HISS predicts that the H interstitial near the SiO₂/Si(001) interface (model 3) (1.3 Å from interface 1 in a-SiO₂, bonded to 1 Si for q = +1 and to 1 Si for q = -1) (remark: one site in one model; shallow levels aren't counted) has a stable charge across the gap of Si of 1 e.

HSE06 gives interstitial hydrogen near the Si₃N₄/Si(111) heterointerface (0.9 Å from interface 1 in a-Si₃N₄, bonded to 1 N for q = +1 and to 1 N for q = -1) (remark: one site in one model; shallow levels aren't counted) a stable charge across the gap of Si of 1 e.

r2SCAN gives an O vacancy with added NH near the interface of HfO2/SiO2 on Si(001) (0.1 Å into the amorphous SiO2 from interface 1, the upper (001) face of Si against SiO2) (remark: one site in one model; shallow levels aren't counted) a stable charge across the gap of Si of 0.00 e.

r2SCAN predicts that B substituting for the Si of a Si dangling bond back-bonded to two N and one O, near the Si₂N₂O/Si(001) interface (within non-crystalline Si₂N₂O, 3.5 Å from interface no. 1) (remark: one site in one model; shallow levels aren't counted) has a stable charge across the gap of Si of 0.00 e.